DFT results

* GeBi2Te4, neutral Bi vacancy (site 1 of 2) in a sheet, under +1% of biaxial strain in its plane, 28-atom cell, from the pure elements: vdW-DF-C09 (remark: doubtful: it includes the strain energy of another functional's geometry) formation energy 1.62 eV